DFT results

* Cl8 Cu1 Mg3 (P2/m, No. 10): PBE+D3(BJ) (remark: doubtful) DOS within ~0.4 eV of E_F 0.259 states/eV per atom, spin polarisation near the Fermi level -75.05 %
* Pb1 Se1 Sn1 Te1 (R3m, No. 160): PBEsol E_f -0.41 eV atom⁻¹
* Co2 Cu1(001) surface (P2/m, No. 10), d_slab = 18.2 Å: rev-vdW-DF2 DOS within ~0.2 eV of E_F 1.120 states/eV per atom, spin polarisation near the Fermi level -70.88 %, largest local spin magnetic moment μ_spin 1.683 μ_B
* In2Ga3N5 (R3m), neutral N vacancy (site 5 of 5), 30-atom cell, from the pure elements: PBEsol defect formation enthalpy ΔH_f 3.23 eV